At the r2SCAN on HSE06 geometries level, a vacancy of Ga next to interstitial F in wurtzite GaN (P63mc) (charge +1, spin 3/2, about C3v symmetry, nucleus: Ga with 4 N at 1.94 to 1.95 Å, 3.46 Å from the atom with the most spin, mean of 3 alike) (remark: a state with opposed spins is lower; the ground state is unsure; the isotropic part lacks core polarization; in a test radical the isotropic part was over 25% off the all-electron value) shows a ⁶⁹Ga isotropic hyperfine coupling of -2.95 MHz and an anisotropic part (A∥ − a_iso)/2 of the ⁶⁹Ga hyperfine interaction of 0.23 MHz.